According to DFT-r2SCAN, PrAg2Si2 in I4/mmm has a formation energy per atom of -0.47 eV per atom. According to DFT-r2SCAN, Al3PdIr2Zr3 in P-62m, hexagonal has an elastic stiffness constant C11 of 254 GPa, an elastic stiffness constant C12 of 104 GPa, an elastic stiffness constant C13 of 150 GPa, an elastic stiffness constant C33 of 184 GPa and an elastic stiffness constant C44 of 98.2 GPa.